Computed values

Cu2SSe in #156, +1.5% biaxial strain in the (0001) plane by DFT-LDA => (0001) out-of-plane strain -0.756 %
Hf2Ti2C3N in #166, +1% biaxial strain in the (0001) plane by DFT (PBEsol) => (0001) out-of-plane strain -0.511 %
Nb2SSe3 in #187, +1.5% biaxial strain in the (0001) plane by PBE+D3(BJ) => (0001) out-of-plane strain -0.707 %
Hf2TaS3Se3 in P3m1, -2.4% biaxial strain in the (0001) plane by PBE+D3(BJ) => (0001) out-of-plane strain 0.908 %
RbBe2BO3F2 in #155, -3.6% biaxial strain in the (0001) plane by DFT (PBEsol) => (0001) out-of-plane strain 4.545 %
GaAl7N8 in P3m1, -2.25% biaxial strain in the (0001) plane by DFT (PBE) => (0001) out-of-plane strain 1.148 %
EuGe2 in #191, +2% biaxial strain in the (0001) plane by DFT-LDA => (0001) out-of-plane strain -1.129 %
S in #152, +1.5% biaxial strain in the (0001) plane by PBE+D3(BJ) => (0001) out-of-plane strain -0.247 %